First-principles data

- In vacancy with 3 added H atoms near the amorphous HfO2/amorphous In2O3 interface, 3.0 Å into the amorphous In2O3 from interface 1: TASK (remark: one site in one model; shallow levels aren't counted; includes a wider rearrangement of the stack) q(EF = E_VBM), a-In2O3 6 e, defect charge state with the Fermi level at the conduction band edge of amorphous In2O3 0.00 e